Calculated properties

vdW-DF2 gives a (11-20)-oriented surface of CNb2Si (space group P63/mmc) (8.0 Å thick film) (remark: doubtful: it includes the strain energy of another functional's geometry) a surface energy of 1.99 J/m².